Computed values

DFT-PBEsol gives the band of the O-H stretch of OH bonded to Hf (one mode per cell) at the reacting site before the step O-H* + HfBr4 → O-HfBr3* + HBr on hydroxylated monoclinic HfO₂(-111) with terminal and bridging OH densities of 2.3 and 2.3 nm⁻² respectively (cell covering 1.3 square nanometres) a ⟨d⟩ of the stretching bonds of 0.972 Å.
DFT-r2SCAN predicts that V₃B₂ (space group P4/mbm, #127) (geometry optimized at the r²SCAN level) has a Fermi velocity averaged over the Fermi surface of 4.65 ×10⁵ m/s.
r2SCAN with HSE06 band edges gives a phosphorus dopant on an yttrium site (P_Y) in YAG (YAG) (remark: the host's gap may be too narrow) a charge-state transition level (2+/0) referenced to the VBM of 2.78 eV and a charge-state transition level (2+/0) under the CBM of 3.48 eV.
PBE0-D3(BJ)//ωB97X-D3(BJ) predicts that the gas-phase dissociative electron attachment e⁻ + MoO2Cl(NEt2) → MoO2(NEt2) + Cl⁻ (remark: not checked against measurements) has a thermochemical onset at 0 K of 0.83 eV.
r2SCAN+rVV10//rev-vdW-DF2 gives the reaction Ru(dmbd)* + O* → Ru* + CH3C(CH2)C(CH2)(CH3)O* on Ru(0001) (dmbd: 2,3-dimethylbutadiene) (remark: the same calculation in rev-vdW-DF2 missed its lab check; the saddle is only one stage's, and another may be higher; DFT didn't follow the whole path) an Ea relative to separately adsorbed reactants of 2.73 eV.
LAK ΔSCF on r2SCAN geometries gives a Zn atom (neighbours O at 1.99, 2.08, 2.14 and 2.21 Å; H at 1.72 Å; nearest metal In at 3.05 Å; 1.72 Å from the defect) at an O vacancy holding one H (charge -1; as H on metal; the missing O was bonded to 2 Ga and 1 Zn; nearest metals Ga at 1.9 Å, Zn at 2.1 Å, Ga at 2.7 Å, Ga at 3.1 Å and Zn at 3.4 Å) in amorphous InGaZnO₄ (a-InGaZnO₄) (remark: not checked against measurements; a learned potential made the glass; it may ionize in a larger cell; metals trap two of the electrons, and in HSE06 such forms are almost never as stable as charge +1; without the cell's charged background, about 0.2 eV higher per unit of positive charge) a ΔEB(Zn 2p) with respect to the pristine-film Zn average of 0.12 eV.
DFT-r2SCAN gives interstitial F in amorphous In-Zn oxide (In:Zn = 5:1) (charge -1, as a fluoride ion, with F bonded to In at 2.11 Å, In at 2.12 Å) (remark: a learned potential made the glass) a highest harmonic wavenumber of the defect with the host atoms frozen of 471 cm⁻¹ and a net atomic charge of that F from Bader analysis of -0.80 e.
PBE0-D3(BJ)//ωB97X-D3(BJ) predicts that the gas-phase dissociative electron attachment e⁻ + Ti(SiMe3)Cl3 → TiCl3 + SiMe3⁻ (remark: not checked against measurements) has a thermochemical onset at 0 K of 1.11 eV.
scalar-relativistic r2SCAN gives an isolated neutral N–Au atom pair (projectile: N, target: Au at rest, energy: lab frame, scattering: classical, potential: repulsive part, state: lowest found) (remark: not checked against measurements) a nuclear stopping power per unit atomic number density at 107 eV of 37.6 eV Å², a nuclear stopping power per unit atomic number density at 321 eV of 69.4 eV Å², a nuclear stopping power per unit atomic number density at 1071 eV of 121 eV Å² and a nuclear stopping power per unit atomic number density at 3213 eV of 173 eV Å².
LAK on r2SCAN geometries gives an O atom (neighbours Ga at 1.86 Å (which has 4 O), In at 2.07 Å (4 O), In at 2.08 Å (5 O); 1.92 Å from the defect) at an O vacancy (charge +1; the missing O was bonded to 4 In; nearest metals In at 2.2 Å, In at 2.3 Å, In at 2.3 Å, Ga at 3.3 Å and Ga at 3.6 Å) in a-In-Ga-O (cation ratio In:Ga = 1:2) (remark: a learned potential made the glass; it may ionize in a larger cell; this form is never the stable one in HSE06) an atomic s spin population ρs in the PAW sphere of 0.012 electrons and a p spin population ρp inside the atom's PAW sphere of 0.044 electrons.
DFT-HSE06 gives oxygen vacancy (V_O) in amorphous indium gallium zinc oxide with In:Ga:Zn = 5:1:3 (168-atom supercell, sample 2) (remark: a learned potential made the glass; not checked against measurements; the highest saddle's energy is only estimated; corrected for the glass's own relaxation) a long-range migration enthalpy Em from the ground-state site, q = +2 of 1.28 eV.
DFT-PBEsol predicts that O atom adsorption on the (111) surface of copper (space group Fm-3m, #225) (hcp-hollow adsorption of O midway between close-packed steps (type B, triangular microfacet), 3-fold coordinated by terrace Cu, O–O spacing 7.6 Å in the step direction, unreconstructed vicinal (332) with 11.7 Å terraces) (remark: converged only to about 0.04 eV) has a work-function shift Δφ with respect to the clean surface of 0.25 eV.
RPBE//r2SCAN+rVV10 gives the reaction O-Ru(EtCp)* + N2H4 → O-Ru(NHNH2)* + EtCpH (co-reactant's ligand exchange; following O-H* + Ru(EtCp)(dmpd) → O-Ru(EtCp)* + Hdmpd; the grafted Ru is bonded to one O and one OH of the surface; dmpd = 2,4-dimethylpentadienyl) on silanol-terminated SiO₂(101) in the α-cristobalite structure, αOH = 4.9 OH/nm² (single silanols only) (cell cross-section 1.63 nm² parallel to the surface) (remark: not checked against measurements; the reference surface relaxed to a lower form) a ΔE_ads before reaction (negative if bound) of -0.96 eV, an E(separated products) − E(separated reactants) of 1.82 eV, an E(separated products, best site found) − E(separated reactants) of 1.64 eV, an energy change from separated reactants to products still adsorbed on the surface of 0.06 eV and a desorption energy E_des (gaseous product) of 1.76 eV.
PBEsol ΔSCF on r2SCAN+rVV10 geometries predicts that a Hf atom (in C4H15HfN4; bonded to 3 N, and to 2 N of the surface) of the adsorbed product of the step N-Hf(NMe2)3* + N2H4 → N-Hf(NMe2)2(NHNH2)* + HNMe2 (earlier: Hf(NMe2)4 binds at N-H and loses NMe2 as HNMe2) on β-Si₃N₄ (0001) with surface densities of 6.0 nm⁻² for NH₂ and 6.0 nm⁻² for NH (adsorbed at an areal density of 0.67/nm²) (remark: its lab check passed, but had no case like this; its calibration, in a metal, may not carry over; the product may have lower forms; less sure for a transition metal in a compound) has a Hf 4f7/2 binding energy (referenced to the vacuum level of the adsorbate-free surface, calibrated to one measured line) of 18.76 eV.
transition-state theory on optB88-vdW//r2SCAN+rVV10 predicts that the reaction [C5H7O2]* + Mo(NMe2)4 → NMe2* + [C5H7O2]Mo(NMe2)3* (Mo(NMe2)4 = tetrakis(dimethylamido)molybdenum) at a full inhibitor layer of acetylacetone (enol) (bound by Hacac → C5H7O2* + ½ H2; 3.3 per nm²) on Mo(110) (clean surface) (A = 1.54 nm², P = 10 Pa) (remark: not checked against measurements; from a constrained structure, not a true saddle; the final products' energy is unknown; with estimated vibrations) has a log10 of the site-normalised net rate (s⁻¹) at 150 °C, parallel reactions not considered of -50.5, a log10 of the site-normalised net rate (s⁻¹) at 250 °C, parallel reactions not considered of -41.9 and a log10 of the site-normalised net rate (s⁻¹) at 350 °C, parallel reactions not considered of -36.0.
transition-state theory on optB88-vdW//r2SCAN+rVV10 gives the reaction WF6 → WF5* + F* at a full inhibitor layer of bis(dimethylamino)dimethylsilane (bound by SiMe2(NMe2)2 + H* → SiC4H12N* + C2H7N; 1.8 per nm²) on a-Al₂O₃ (7.2 OH/nm²) (A = 1.11 nm², P = 10 Pa) (remark: not checked against measurements; a product has no bond to the surface, and might desorb; a surface atom is drawn up, over an unknown barrier; from a constrained structure, not a true saddle; one patch of a glass that a learned potential made; other bonds change too; the slab has a lower form; the top may be a constrained point on the way into the layer; with estimated vibrations) a log10 of the reverse rate constant in s⁻¹ at 400 °C of -2.2.
DFT-r2SCAN predicts that an O atom (neighbours Ga at 1.96 Å (which has 5 O), Ga at 1.97 Å (5 O), In at 2.21 Å (4 O), In at 2.28 Å (6 O); 3.82 Å from the defect) at an O vacancy holding one H (charge 0; as H on metal; the missing O was bonded to 1 In, 1 Ga and 1 Zn; nearest metals Ga at 1.9 Å, In at 2.0 Å, Zn at 2.3 Å, In at 2.8 Å and Ga at 3.0 Å) in a-InGaZnO (In:Ga:Zn = 3:2:1) (remark: not checked against measurements; a learned potential made the glass; it may ionize in a larger cell; this form is never the stable one in HSE06) has a ¹⁷O isotropic hyperfine coupling constant of -66.8 MHz, a smallest-magnitude principal component of the oxygen-17 hyperfine interaction of -56.9 MHz, an intermediate-magnitude principal component of the oxygen-17 hyperfine interaction of -56.9 MHz and a largest-magnitude principal value of the ¹⁷O hyperfine tensor of -86.7 MHz.
LAK on r2SCAN geometries predicts that an O atom (bonded to 4 Zn; 3.61 Å from the defect) at interstitial H (charge -1; as H on metal; nearest metals Zn at 1.7 Å, Zn at 1.7 Å, Zn at 2.9 Å, Ga at 3.0 Å and Zn at 3.3 Å) in a-InGaZnO (In:Ga:Zn = 1:3:6) (remark: such values missed their lab check; a learned potential made the glass; usually not the lowest form at this charge; includes a lasting rearrangement of the glass) has an oxygen-17 quadrupolar coupling C_Q of 2.81 MHz.
DFT-r2SCAN gives P substituting for Ni at the Σ5 (210)[001] symmetric tilt grain boundary in fluorite NiSi2 (substituting for Ni 1.4 Å from the boundary plane, one solute atom per 1.30 nm²) (remark: not checked against measurements; a lower, rearranged form isn't counted) a solute segregation energy, referenced to a substitutional site in bulk NiSi₂ (negative values favour segregation) of -1.65 eV.
r2SCAN+rVV10 predicts that wurtzite GaN co-doped with Li (4.17% of cation sites) and Nb (4.17% of cation sites) (0 GPa, Ga₄₄Li₂Nb₂N₄₈ quasirandom supercell, single configuration) (remark: not checked against measurements) has a vL along c at constant D of 7.83 km/s.
DFT-r2SCAN gives a Zn atom (with a share of the trapped electrons; neighbours O at 1.94, 1.98 and 2.02 Å; nearest metal In at 2.80 Å; 2.51 Å from the defect) at interstitial H (charge -1; as a hydroxyl; nearest metals In at 2.3 Å, Zn at 2.4 Å, In at 2.5 Å, Zn at 2.5 Å and In at 2.7 Å) in a-InGaZnO (In:Ga:Zn = 4:1:1) (remark: not checked against measurements; a learned potential made the glass; it may ionize in a larger cell; metals trap two of the electrons, and in HSE06 such forms are almost never as stable as charge +1; without the cell's charged background, about 0.2 eV higher per unit of positive charge; with the core hole its sign may differ) a Zn 1s binding energy shift in the initial-state approximation, relative to the Zn mean in the pristine film of 0.36 eV and an initial-state Zn 1s core-level shift (CLS) from the same atom's binding energy in the pristine structure of 0.42 eV.
rev-vdW-DF2 predicts that SiCl₃I* ⟶ SiCl₃* + I* at the Si-terminated (011) facet of RhSi (MnP structure type, lattice constants b < a < c) (remark: this method missed its lab check; only an estimate, as no saddle converged) has an ETS − EIS, with the adsorbed reactant as initial state of 0.19 eV and an Ea,app (from the gas-phase reactant) of -0.49 eV.
r2SCAN with semicore states predicts that a Ga atom (bonded to 4 O at 1.85 to 1.87 Å) in a-Ga-Zn-O (cation ratio Ga:Zn = 2:1) (pristine, quenched model 2) (remark: such values missed their lab check; a learned potential made the glass) has a ⁷¹Ga quadrupolar coupling constant C_Q of 13.7 MHz.
DFT-HSE06 gives the O₂ interstitial in amorphous In-Zn oxide with a cation ratio of In:Zn = 1:3 (at a site beside a void where it rests at charge -1 as a superoxide ion, with O bonded to Zn at 2.15 Å, Zn at 2.31 Å, and O bonded to Zn at 2.06 Å, Zn at 2.21 Å) (remark: a learned potential made the glass; not checked against measurements, and a related check on crystals missed; one site in one model) a charge-state transition level (-/2-) under the CBM of 0.30 eV.
B2GP-PLYP-D3(BJ)//ωB97X-D3(BJ) predicts that gaseous SiCpH2 (name: (cyclopentadienyl)dihydridosilicon) (remark: not checked against measurements) has an ionization energy without geometry relaxation of 7.48 eV, an IE_ad of 6.06 eV, a vertical electron affinity (VEA) of 0.83 eV, an adiabatic electron affinity (AEA) for forming the rearranged anion of 1.53 eV and a vertical detachment energy of the rearranged negative ion of 2.25 eV.
r2SCAN+rVV10 predicts that CoCp2 adsorbed on bare TiN(100) (coverage 0.86 per nm², intact) has a deformation energy of the surface of 0.11 eV, a distortion energy of the adsorbate, E_dist,ads of 0.07 eV, an interaction energy of adsorbate and substrate frozen in their adsorbed geometries of -1.14 eV and an Ec^nl contribution to E_ads of -0.51 eV.
LAK on r2SCAN geometries predicts that a Ga atom (bonded to 4 O; 3.25 Å from the defect) at interstitial H (charge -1; as H on metal; nearest metals Ga at 1.5 Å, Ga at 2.0 Å, Ga at 3.2 Å, Zn at 3.3 Å and Ga at 3.6 Å) in a-Ga-Zn-O (cation ratio Ga:Zn = 5:1) (remark: such values missed their lab check; a learned potential made the glass; usually not the lowest form at this charge; includes a lasting rearrangement of the glass) has a ⁷¹Ga quadrupolar coupling constant C_Q of -24.5 MHz.
PBE0-D3(BJ)//ωB97X-D3(BJ) gives gaseous InH3(NHMe2) (name: (dimethylamine)trihydridoindium) (remark: not checked against measurements) an ionization energy without geometry relaxation of 9.29 eV and an adiabatic ionisation potential (AIP) for forming the cation as weakly bound fragments of 7.29 eV.
LAK on r2SCAN geometries predicts that an In atom (neighbours O at 2.14, 2.16, 2.17, 2.26 and 2.29 Å; H at 1.88 Å; nearest metal Zn at 3.18 Å; 1.88 Å from the defect) at an O vacancy holding two H (charge 0; as two H on metals; the missing O was bonded to 2 In and 1 Ga; nearest metals Ga at 1.8 Å, In at 2.1 Å, In at 2.4 Å, Ga at 3.4 Å and Zn at 3.5 Å) in a-InGaZnO (In:Ga:Zn = 3:1:2) (remark: such values missed their lab check, which had only other elements; a learned potential made the glass) has a ¹¹⁵In NQCC (C_Q) of 162 MHz and an electric-field-gradient (EFG) asymmetry η of 0.65.
CCSD(T)//ωB97X-D3(BJ) gives the gas-phase EI fragmentation pathway MoBr₄ + e⁻ → MoBr₃ + Br⁺ + 2e⁻ (remark: not checked against measurements) a thermochemical onset at 0 K of 14.48 eV.
harmonic transition-state theory on rev-vdW-DF2 predicts that the reaction CCCC* → CCC* + C* on Si-terminated TaSi2(10-12) (remark: this method missed its lab check on barriers; the surface itself rearranges; a lower minimum than the products' lies just after the saddle) has a log10(k_rev/s⁻¹) at 300 °C, per site at unit coverages of 2.9.
DFT-HSE06 predicts that nickel at a substitutional site (Ni_C) in diamond (carbon) (net magnetization 0 μB (q = +2), 1 μB (q = +1)) (remark: such values missed their lab check) has an emission FWHM at 0 K for electron capture in charge state +2 of 0.23 eV.